{"compound": "cluster of 2 Al atoms on α-cristobalite SiO2(101) terminated by 2.4 OSi(CH3)3 and 2.4 OH groups per square nanometer", "system": "most stable configuration found, no reaction with the surface", "method": "PBEsol", "remark": "the same calculation in r2SCAN+rVV10 missed its lab check; may include a change of the surface itself; an atom lies within the surface", "E/atom above the bulk metal [eV]": 2.66, "cohesive energy per atom of the adsorbed cluster, including its bonding to the surface, vs. free atoms (positive = bound) [eV]": 1.15}
{"compound": "Nb_6 cluster supported on a MoTe2 monolayer", "system": "most stable configuration found, no reaction with the surface", "method": "r²SCAN+rVV10", "remark": "this method missed its lab check", "E/atom above the bulk metal [eV]": 2.40, "cohesive energy per atom of the adsorbed cluster, including its bonding to the surface, vs. free atoms (positive = bound) [eV]": 4.36, "dissociation energy into adsorbed 3-atom and 3-atom clusters [eV]": 4.59}